Calculated properties

InPt4Sr (F-43m) was studied in DFT-r2SCAN, where its bulk modulus K equals 147 GPa.
Within r²SCAN+U, Ni3Sb(PO4)4 (Pm) is found to have a bulk modulus K of 66 GPa.